Computed values

r2SCAN-D4/SMD//B3LYP-D4 with no outer waters run on the aqueous conversion of [Ba(C2O4)(H2O)8] (tricapped trigonal prismatic, singlet, ligand bound by 1 carboxyl O) to [Ba(C2O4)(H2O)6] (dodecahedral, singlet, ligand bound by 2 carboxyl O), balanced by liquid water; ligand, in any protonation state: oxalate (remark: not checked against measurements) finished: standard Gibbs free energy change at 25 °C = -0.7 kJ mol⁻¹
r2SCAN ΔSCF on r2SCAN+rVV10 geometries run on hydroxylated α-cristobalite SiO2(101) (single silanols, 4.9 OH/nm²), surface O atom (bonded to Si, and to Hf of the adsorbate; 0.3 Å below the adsorbate-free surface's top heavy atom) beside the adsorbed product of the step O-Hf(NEtMe)3* + NH3 → O-Hf(NH2)(NEtMe)2* + HNEtMe (earlier: Hf(NEtMe)4 binds at O-H and loses NEtMe as HNEtMe), coverage = 0.61/nm2 (remark: its lab check passed, but had no case like this; the product may have lower forms) finished: O 1s core-electron binding energy (CEBE) from the adsorbate-free substrate's vacuum level on a scale anchored to one measured line = 536.37 eV, EB(O 1s) − EB(substrate O 1s) = -1.60 eV, O 1s initial-state shift vs. the substrate line = -0.95 eV, screening component of the substrate-referenced oxygen 1s binding-energy shift = -0.65 eV
harmonic transition-state theory on r2SCAN+rVV10//rev-vdW-DF2 run on the reaction CH2NCCH* + O* → CHCNCH* + OH* on Ru(10-11) (remark: the same calculation in rev-vdW-DF2 missed its lab check on barriers) finished: base-10 logarithm of the per-site forward rate constant in s⁻¹ at 200 °C and unit coverages = -6.4, base-10 logarithm of the per-site forward rate constant in s⁻¹ at 300 °C and unit coverages = -2.9, base-10 logarithm of the per-site forward rate constant in s⁻¹ at 400 °C and unit coverages = -0.4, log10 kb (s⁻¹ per site, unit coverages) at 300 °C = 1.4
r2SCAN ΔSCF run on amorphous HfO2 sandwiched between TiN(001) electrodes with 5.2 additional O atoms/nm², added Cl atom (bonded to 1 Ti at 2.43 Å and 1 Hf at 2.64 Å with an angle of 119°; 2.3 Å into the amorphous HfO2 from the electrode's outer plane) at interstitial Cl (2.3 Å into the amorphous HfO2 from the electrode's outer plane) in a stack (remark: atoms' shifts narrowly missed their lab check; one small model of the interface; the stack has a lower, rebuilt form; includes a wider rearrangement of the stack; the oxide's binding energies are probably too high) finished: EB(Cl 2p3/2) relative to EF, calibrated to one measured peak = 198.24 eV
r2SCAN run on silicon (space group Fd-3m) with a substitutional tin concentration of 1.5×10²¹ atoms/cm³ (3.12 at.%), regularly spaced neutral dopants, constrained to the pristine r2SCAN cell, no SO coupling (remark: not checked against measurements) finished: scattering potential of the dopant for conduction electrons (product of cell volume and r.m.s. matrix element, wave vector change 1.15 Å⁻¹, 0.13 eV from the band edge) = 15 eV Å³
r2SCAN+rVV10 run on O2 adsorbed on GaN(0001), with OH on three in four of the top Ga atoms and H2O on the rest, coverage 0.95 per nm², intact (remark: the slab has an unscreened polarization field; the surface is metastable, as it has a lower form) finished: total Bader charge summed over the adsorbate atoms, net of nuclear charge = -0.01 e, vacuum level shift upon adsorption = -0.02 eV, modulus of the adsorbate's Hirshfeld-projected spin magnetic moment = 1.98 μ_B
ωB97M-V//PBE0-D3(BJ) run on gas-phase reaction MoCl5(NHtBu) → MoCl5 + NHtBu (remark: not checked against measurements; unsure, as CCSD(T) disagrees) finished: bond dissociation energy at 298 K (as an enthalpy) = 114.2 kJ mol⁻¹, ΔG_rxn at 298 K and 1 bar = 56 kJ mol⁻¹, ΔG_rxn at 500 K and 1 bar = 15 kJ mol⁻¹, ΔG_rxn at 700 K and 1 bar = -27 kJ mol⁻¹
r2SCAN+rVV10 run on (Be, O)-codoped rock-salt AlN with 2.08% of the cations replaced by Be and 2.08% of the anions by O, unstressed, disorder represented by a single Al47BeN47O quasirandom cell (remark: not checked against measurements) finished: unit-cell dimension a = 4.030 angstrom